Simulation summary

## Ta₂MnFeRu₄ (space group I4/mmm, tetragonal)
DFT-r2SCAN results
volume: 14.6 Å³/atom